Simulation summary

At the DFT-PBE level, LiBa3Ru2O9 [P63/mmc] (remark: not the ground state; doubtful) shows a density of states within about 0.4 eV of the Fermi level of 0.374 states/eV per atom.
At the GFN1-xTB (tight binding) level, a neutral H interstitial defect (H_i) in 1T-NbS2 (+1% biaxial strain in the (0001) plane, 27-atom supercell) (remark: doubtful: it relaxed to a cell whose proportions differ from the given one's by over 8%) shows a density of states within about 0.4 eV of the Fermi level of 0.887 states/eV per atom.